First-principles data

We ran r²SCAN+rVV10 on NaLiSnBr4 in Imma and found that its NN Li–Br separation is 2.52 Å, its NN Na–Br separation is 2.92 Å and its NN Sn–Br separation is 2.95 Å.
When Cu2ZnB2O6 in P2_1/c is calculated with r²SCAN+U, the NN B–O separation is 1.33 Å, the NN Cu–O separation is 1.87 Å and the NN Zn–O separation is 2.02 Å.
We ran r²SCAN on CeMgZn2 in Fm-3m and found that its NN Ce–Zn separation is 3.01 Å and its NN Mg–Zn separation is 3.01 Å.
We ran r²SCAN on Sr6PdZn5 in Cmmm and found that its NN Sr–Zn separation is 3.26 Å and its NN Sr–Pd separation is 3.27 Å.
We ran r²SCAN on Hf2TiRu in P4/mmm and found that its NN Hf–Ru separation is 2.81 Å and its NN Hf–Ti separation is 2.97 Å.
When Y8P3NS3 in R-3m is calculated with r²SCAN, the NN Y–N separation is 2.54 Å, the NN Y–P separation is 2.73 Å and the NN Y–S separation is 2.79 Å.
We ran r²SCAN on NbNiRuPt in Pmmm and found that its NN Nb–Ru separation is 2.65 Å and its NN Ni–Pt separation is 2.65 Å.
We ran r²SCAN on CuZn3O(PO4)2 in C2/m and found that its NN P–O separation is 1.51 Å, its NN Zn–O separation is 1.86 Å and its NN Cu–O separation is 1.99 Å.